| formula | space group | system | theory | remark | result |
|---|---|---|---|---|---|
| alpha-BaAl2Ge2 | - | - | HSE06 + SOC | - | number density of carriers of each sign without doping at 300 K 3.8e+19 per cm³; number density of carriers of each sign without doping at 600 K 6.4e+19 per cm³; number density of carriers of each sign without doping at 900 K 1e+20 per cm³ |
| monoclinic ThC2 | - | - | DFT (r2SCAN) | - | Th phonon band center 100 cm-1; C phonon band center 568 cm-1 |
| NaLi3Si6 | Pnma | electrons | HSE06 + SOC | - | maximum PF/τ at 300 K 15 ×10¹⁰ W/(m K² s); maximum PF/τ at 600 K 30 ×10¹⁰ W/(m K² s); maximum PF/τ at 900 K 45 ×10¹⁰ W/(m K² s) |
| HfTi2Pd4Sb4 | I-42m | T = 300 K | DFT (r2SCAN) | - | frequency at which the normalised accumulated lattice thermal conductivity reaches 50% 40 cm-1; frequency at which the normalised accumulated lattice thermal conductivity reaches 90% 85 cm-1 |
| HfP2S6 | Fdd2 | - | r²SCAN+rVV10 and r²SCAN | - | frequency of the most intense Raman mode 391 cm-1; % of total integrated Raman intensity in the dominant peak 34; Raman efficiency of the strongest peak 940 ×10⁻⁹ per cm per sr; total Raman scattering efficiency 2800 ×10⁻⁹ per cm per sr; average electronic contribution to the dielectric constant 4.79 |
| TiAsTe | Immm | - | HSE06 + SOC | - | undoped electrical conductivity over relaxation time at 300 K 34 ×10¹⁸ per Ω m s; undoped electrical conductivity over relaxation time at 600 K 37 ×10¹⁸ per Ω m s; undoped electrical conductivity over relaxation time at 900 K 42 ×10¹⁸ per Ω m s |
| CuNb2O6 | P-1 | T = 300 K | DFT (r2SCAN) | - | frequency at which the normalised accumulated lattice thermal conductivity reaches 50% 74 cm-1; frequency at which the normalised accumulated lattice thermal conductivity reaches 90% 282 cm-1 |
| Ag3SF | R3 | - | DFT (r2SCAN) | - | 15 component of the elastic stiffness tensor in Voigt notation 1.3 GPa |
| Ag2Nb4O11 | Cc | T = 300 K | DFT (r2SCAN) | - | frequency at which the normalised accumulated lattice thermal conductivity for 100 nm crystallites reaches 50% 102 cm-1; frequency at which the normalised accumulated lattice thermal conductivity for 100 nm crystallites reaches 90% 385 cm-1 |
| aluminate sodalite Cd4Al6O12S | - | - | DFT (r2SCAN) | - | highest longitudinal-optic (LO) polar mode frequency 893 cm-1 |
| stannite CuZn2InS4 | I-42m | - | DFT (r2SCAN) | - | calculated smallest direct band-gap energy E_g,dir 1.19 eV |
| KAgZrSeS2 | P21/m | T = 300 K | DFT (r2SCAN) | - | κ-weighted median phonon group velocity for transport along the least conductive direction 1.3 km s⁻¹; median lifetime of phonons carrying heat along the worst-conducting direction 18 ps |
| Sr2CaMoO6 | Fm-3m | - | DFT (r2SCAN) | has imaginary modes | high-frequency dielectric constant ε_∞ 4.31; n 2.08; n_max − n_min 0.000; below-gap reflectance 0.122; electronic polarisability 17.6 Å³ per formula unit; highest longitudinal-optic (LO) polar mode frequency 793 cm-1 |
| Ba2ZnSnS5 | Cmc21 | T = 300 K | r²SCAN+rVV10 | - | median mean free path Λ of thermal energy carriers 32 nm; median phonon group velocity (heat-carrying modes) 2.0 km s⁻¹; τ_median of heat-conducting phonons 12 ps |
| CaAg2GeSe4 | I222 | - | r²SCAN + SOC | The undoped crystal's own electrons and holes change the coefficient by 10 μV/K or more up to 10¹⁸ per cm³ at 300 K, up to 10¹⁹ at 600 K and up to 10¹⁹ at 900 K, and the second set's often at heavier doping and lower temperature too. Those values hang on the gap, and on giving electrons and holes the same relaxation time. r2SCAN usually makes a gap too narrow. HSE06 gives these bands a gap of 0.63 eV | number density of carriers of each sign without doping at 300 K 1.7e+17 per cm³; number density of carriers of each sign without doping at 600 K 3.4e+18 per cm³; number density of carriers of each sign without doping at 900 K 1.2e+19 per cm³ |
| Bi4Ta2O11 | P-1 | electrons | r²SCAN + SOC | - | Seebeck coefficient at 900 K and a carrier concentration of 1e+18 cm⁻³ -760 μV/K; Seebeck coefficient at 900 K and a carrier concentration of 1e+19 cm⁻³ -562 μV/K; Seebeck coefficient at 900 K and a carrier concentration of 1e+20 cm⁻³ -364 μV/K; Seebeck coefficient at 900 K and a carrier concentration of 1e+21 cm⁻³ -172 μV/K |